Calculated properties

## Cu2GeSe3 (space group Cmc2_1)
DFT-LDA results
remark: doubtful: it includes the strain energy of another functional's geometry
energy relative to the Imm2 structure: 16.03 meV/atom